DFT results

Task: estimate the r2SCAN+SOC result for a neutral boron interstitial in Hf₃C₂Sn MAX phase (36-atom simulation cell, with respect to the elemental phases) (remark: doubtful: it includes the strain energy of another functional's geometry).
Answer: formation energy 2.9 eV

Q: What does TM give for TiMoCo3Pt3 in P-4m2?
A: The density of states within about 0.4 eV of the Fermi level is 0.804 states/eV per atom, the spin polarisation near the Fermi level is -30.95 % and the largest spin moment on one atom is 1.629 μB.

Q: What does PBEsol+DMFT give for a neutral xenon interstitial in trigonal BaMnZnF₆ in P312 (calculated in a cell of 27 atoms)?
A: The largest lasting moment of a d shell in the paramagnet is 4.912 μB and the largest instantaneous moment of a d shell is 4.921 μB.

Task: estimate the PBEsol result for triclinic KHSe₃ in P1̄.
Answer: volume 25 Å³ per atom

Q: What does SOGGA give for orthorhombic Y₃GeTe₂ in Immm?
A: The density of states within about 0.4 eV of the Fermi level is 0.340 states/eV per atom.

Task: estimate the HSE12s result for the (110) surface of tetragonal Ti₃MoRh₂ in P4/mmm (film thickness 6.6 Å).
Answer: density of states within about 0.2 eV of the Fermi level 0.708 states/eV per atom

Task: estimate the SOGGA result for spinel Sn₃N₄ in Fd3̄m.
Answer: volume 13 Å³ per atom

Q: What does r²SCAN give for Ba2Pt4GeSb3 in P-4m2?
A: The density of states within about 0.4 eV of the Fermi level is 0.474 states/eV per atom.

Q: What does r²SCAN give for a neutral nickel-site vacancy (6-fold site) in hexagonal CeNi₄B in P6/mmm (calculated in a cell of 36 atoms)?
A: The mean outward shift of the defect site's first shell of neighbours is 0.004 Å and the largest shift of a host atom is 0.145 Å.

Task: estimate the r²SCAN result for iridium-site cadmium in L12 NbIr₃ (on 1 of 24 sublattice sites).
Answer: density of states within about 0.4 eV of the Fermi level 0.418 states/eV per atom

Q: What does r²SCAN give for triclinic CdSnPAs in P1?
A: The lattice constant a is 6.036 Å, the lattice constant b is 6.039 Å and the lattice constant c is 7.262 Å.

Q: What does r²SCAN give for tin-site antimony (site 1 of 2) in tetragonal ordered Sn₀.₂₅Si₀.₂₅Ge₀.₅ in P4̄m2 (25% Sb substitution)?
A: The lattice constant a is 4.146 Å, the mean distance from the doped site to its 4 nearest neighbours is 2.660 Å and the change in volume per atom is 1.237 %.